Calculated properties

ScTiRuRh (P4mm, #99) by r²SCAN => colour CIELAB (L*) 76, colour CIELAB (a*) 1, colour CIELAB (b*) -1, colour CIELAB (C*) 1
LaAgGa<sub>2</sub> (Pnma, #62) by r²SCAN => colour CIELAB (L*) 82, colour CIELAB (a*) 1, colour CIELAB (b*) -2, colour CIELAB (C*) 2
YCo<sub>2</sub>Zn<sub>3</sub> (Imma, #74) by r²SCAN (remark: metallic, and in good metals electrons carry most of the heat) => bulk over shear modulus 2.04, longitudinal sound speed 4.97 km/s, transverse sound speed 2.70 km/s, mean sound speed 3.02 km/s, Debye temperature 361 K, minimum lattice thermal conductivity 0.93 W/(m K)
ZnBeSe<sub>2</sub> (Pmn2<sub>1</sub>, #31) by r²SCAN => nearest neighbours (Be–Se) 2.22 Å, nearest neighbours (Zn–Se) 2.42 Å
K<sub>2</sub>Mg<sub>2</sub>Nb<sub>4</sub>O<sub>13</sub> (C2/m, #12) by r²SCAN => hole mass (along b) 3.0 m_e, hole mass (at 2° from c) 11 m_e, hole mass (at 2° from the normal to the bc plane) 36 m_e
Fe<sub>6</sub>Zn<sub>2</sub>Al (C2/m, #12) by r²SCAN => mean Bader charge (Fe) -0.20 e, mean Bader charge (Zn) -0.08 e, mean Bader charge (Al) 1.34 e
Y<sub>12</sub>Ru<sub>6</sub>Bi (Im-3, #204) by r²SCAN => states at the Fermi level per eV per atom of its element (Y 4d) 0.74, states at the Fermi level per eV per atom of its element (Ru 4d) 0.57, states at the Fermi level per eV per atom of its element (Bi 6s) 0.015, states at the Fermi level per eV per atom of its element (Bi 6p) 0.18
BaSn (I4<sub>1</sub>/amd, #141) by r²SCAN => interband ε2 (3 eV) 13, interband ε2 (5 eV) 5.1
Ba<sub>3</sub>Pt<sub>4</sub>As<sub>4</sub> (Immm, #71) by r²SCAN => resistivity times mean free path along worst axis 62.7 ×10⁻¹⁶ Ω m²
Mg<sub>2</sub>Cu<sub>2</sub>Au<sub>3</sub> (Cmmm, #65) by r²SCAN => nearest neighbours (Cu–Cu) 2.37 Å, nearest neighbours (Cu–Au) 2.66 Å, nearest neighbours (Mg–Cu) 2.67 Å, nearest neighbours (Mg–Au) 2.88 Å
COS (R3m, #160) by HSE06 => calculated least direct gap 6.07 eV, calculated band gap with spin-orbit coupling 5.89 eV
Hf<sub>5</sub>ZrN<sub>3</sub> (C2/m, #12) by r²SCAN => volume 15.5 Å³/atom
Ca4Zn3Ge (R-3m) by r²SCAN => colour CIELAB (L*) 80, colour CIELAB (a*) 0.00, colour CIELAB (b*) 2, colour CIELAB (C*) 2
spinel Ni<sub>3</sub>S<sub>4</sub> by r²SCAN => interband ε2 (0.5 eV) 49, interband ε2 (0.75 eV) 26, interband ε2 (1 eV) 35, interband ε2 (1.25 eV) 30, interband ε2 (1.5 eV) 28, interband ε2 (2 eV) 17
V2Rh5Ir (Amm2) by r²SCAN => unscreened plasma energy of free electrons 4.97 eV, least unscreened plasma energy over polarisations 4.87 eV, lowest plasmon 10.28 eV, sunlight absorbed by an opaque piece 31 %, daylight through a 10 nm film 5 %, width of hyperbolic range 0.00 eV
Sc<sub>4</sub>NiGa (C2/c, #15) by r²SCAN => site moments (Ni) -0.06 μB